Compound	Case	Theory	Remark	Result
Se vacancy near the interface of amorphous Al2O3 on monolayer WSe2	1.5 Å into the monolayer WSe2 from interface 2, at a site bonded to 3 W	TASK	one site in one model; one charge is only metastable; not converged with the cell's size; the same calculation in HSE06 missed its lab check	transition level above valence band of monolayer WSe2 (-1/-2) 1.86 eV
Se vacancy with added Cl near the interface of amorphous HfO2 on monolayer WSe2	1.6 Å into the monolayer WSe2 from interface 1	HSE06+D3(BJ)	one site in one model; its depth differs with its charge; this method missed its lab check	transition level above valence band of monolayer WSe2 (+1/-1) 1.05 eV; transition level above valence band of monolayer WSe2 (-1/-2) 1.21 eV